First-principles data

ordered CaSe0.25S0.75 (Pm-3m, cubic); DFT-r2SCAN; shear modulus G: 41 GPa; Young's modulus E: 100 GPa
Ca2InN (Cmcm); DFT (LDA); bulk modulus: 54 GPa